Compound	Space group	System	Functional	Theoretical electronic band gap [eV]
ordered Mg0.25Cd0.25Zn0.5S	P3m1	P3m1 site ordering, fraction of unlike pairs = 10%	HSE06@PBE	2.55